First-principles data

Task: estimate the r2SCAN molecular dynamics result for the recoil ejection of SiH from the surface of 4H-polytype SiC(0001) with a full layer of H, one on each top Si atom (kick 50° from the outward normal at a random open azimuth to the group SiH as a whole, which has 3 Si-C bonds to the surface and whose Si lies 1.49 Å below the highest atom, 0.98 nm² cell at 0 K, one trajectory after a recoil of 14.91 eV).
Answer: backward pull on the SiH unit 105.82 fs into the trajectory 0.61 eV/Å, backward pull on the SiH unit 150.53 fs into the trajectory 0.13 eV/Å and backward pull on the SiH unit 213.66 fs into the trajectory -0.02 eV/Å